Simulation summary

HSE06 hybrid DFT gives K2Si4O9 (C2, No. 5) a calculated bandgap of 6.41 eV. r2SCAN meta-GGA predicts that DyCo4B4 (P42/nmc, No. 137) (remark: 4f moments left out; the magnetic order is undecided) has a net magnetization of 0.00 μB per atom. r2SCAN meta-GGA gives Lu2O2S (P-3m1) a bulk elastic modulus of 137 GPa. r2SCAN meta-GGA predicts that CaPb2UO6 (P21/c) has a net magnetization of 0.00 μB per atom. DFT (PBE) gives the NH-bridged silicon dimer functionalized with H2N (left) and CH3 (right) a sum of the strain and steric energies of 0.55 eV per dimer and an ionization energy of 3.60 eV. r2SCAN meta-GGA gives a H interstitial (H_i) in C14 LuMg2 (P63/mmc, No. 194) a binding energy (BE) of one additional H atom of 0.53 eV, a ΔV_rel(H_i) of 1.2 Å³ and a ΔM_tot of the cell on adding one H atom of 0.00 μB. rev-vdW-DF2 gives ordered BSe0.5S0.5 (P3m1, No. 156) a D_calc of 3.67 g cm⁻³ and an energy above the lowest-energy combination of other phases of 41 meV per atom. VASP (PBEsol with hybrid band edges) predicts that SnSe (dopant: Na, doping density: 10^18.85/cm³, growth: 460 °C at anion share 1) (remark: in holes, at the solubility limit) has a log10 of the doping limit in cm⁻³ of 19.95.